Simulation summary

amorphous InGaZnO4, O atom (bonded to 3 In and 1 Zn; 2.73 Å from the defect) at interstitial H (charge +1; as a hydroxyl; nearest metals Ga at 2.4 Å, Ga at 2.5 Å, In at 2.5 Å, In at 2.6 Å and Zn at 3.3 Å) by LAK on r2SCAN geometries (remark: such values missed their lab check; a learned potential made the glass; the sign means little, as η is near 1) -> quadrupole coupling C_Q of ¹⁷O 1.74 MHz